Formula, Case, Method, Remark, Result
bare ruthenium(0001), "reaction AlEt3 → AlC4H9* + C2H5* + H* (in which further bonds part too; AlEt3 = triethylaluminium), cell footprint 1.01 nm²", RPBE//r²SCAN+rVV10, not checked against measurements, "ΔE, separated reactants → adsorbed products -0.82 eV"
reaction Mo(CH3)Cp2Cl* → MoCp2Cl* + CH3* on Mo(110), -, optB88-vdW//rev-vdW-DF2, this method puts whole depositions too far uphill, "energy change of the surface reaction, each species adsorbed on its own -0.36 eV"